Calculated properties

Formula; Space group; Theory; Bulk modulus [GPa]
InZrF7; P21/c; r2SCAN; 55